Tl₃InSe₂ (thallium indium selenide) [#12] was studied in r2SCAN+rVV10, where its avg. Bader charge (Tl) equals 0.41 e, its avg. Bader charge (In) equals 0.53 e and its avg. Bader charge (Se) equals -0.89 e. KBPO4F [Cc] was studied in r2SCAN meta-GGA, where its avg. Bader charge (K) equals 0.91 e, its avg. Bader charge (B) equals 2.48 e, its avg. Bader charge (P) equals 3.89 e, its avg. Bader charge (O) equals -1.60 e and its avg. Bader charge (F) equals -0.86 e. Cs3Tl3SrI8 [R-3m] was studied in r2SCAN+rVV10, where its avg. Bader charge (Cs) equals 0.81 e, its avg. Bader charge (Tl) equals 0.61 e, its avg. Bader charge (Sr) equals 1.55 e and its avg. Bader charge (I) equals -0.73 e. Within r2SCAN meta-GGA, BaSnF₄ (barium tin fluoride) [#38] is found to have an avg. Bader charge (Ba) of 1.74 e, an avg. Bader charge (Sn) of 1.60 e and an avg. Bader charge (F) of -0.84 e.